DFT results

- normal Si-O bond near the interface of a-Y2O3 on a-SiO2, 0.7 Å into the amorphous SiO2 from interface 1, total charge 0, reaction: among the atoms of Si-O + a free H atom, a step that breaks Y-O, Y-O and Si-O and forms Y-O, Y-O, Y-O and O-H: r2SCAN (remark: one path at one site in one model; an end point may not be fully relaxed; may include a change elsewhere in the stack; not checked against measurements) energy of the initial state relative to the neutral site alone and a free H atom 0.10 eV, energy of the final state relative to the neutral site alone and a free H atom -0.41 eV
- O vacancy near the interface of SiO2 on Si-strained Si0.5Ge0.5(001), 5.7 Å into the amorphous SiO2 from interface 1, total charge 0, reaction: Si-Si + a free H atom → Si• + H-Si, or a bridge of H: HISS (remark: one path at one site in one model; not checked against measurements) energy of the initial state relative to the neutral site alone and a free H atom 0.02 eV, energy of the transition state relative to the neutral site alone and a free H atom 0.07 eV, energy of the final state relative to the neutral site alone and a free H atom -2.03 eV